Calculated properties

1. hydroxylated monoclinic HfO2 (-111) facet with 2.3 terminal OH and 2.3 μ-OH groups per nm², Mo atom (in Cl3HMoO; bonded to O and 3 Cl, and to 2 O of the surface) of the adsorbed product of the step O-MoCl4* + H2O → O-MoCl3(OH)* + HCl (earlier: MoCl5 binds at O-H and loses Cl as HCl), coverage = 0.76/nm2: r²SCAN ΔSCF on r²SCAN+rVV10 geometries (remark: not checked against measurements; the product may have lower forms; about the mean of a spin-split line; functionals disagree widely; less sure for a transition metal in a compound) Mo 3d5/2 chemical shift relative to Mo bonded to 6 C in gas-phase hexacarbonylmolybdenum(0) 2.15 eV, initial-state part of the Mo 3d5/2 shift (relative to Mo bonded to 6 C in gaseous hexacarbonylmolybdenum) 2.94 eV, final-state (screening) part of the Mo 3d5/2 shift (relative to Mo bonded to 6 C in gaseous hexacarbonylmolybdenum) -0.79 eV